Computed values

* Cd2HgZnTe4 (P3m1): r²SCAN a-axis lattice constant 4.552 Å, c-axis length 15.00 Å
* WMoS2Se2 (P-6m2), neutral Se-on-Mo antisite (SeMo), 24-atom cell, chemical potentials of the pure elements: MACE-MPA-0 (machine-learned potential) (remark: doubtful: it includes the strain energy of another functional's geometry) energy of formation 4.8 eV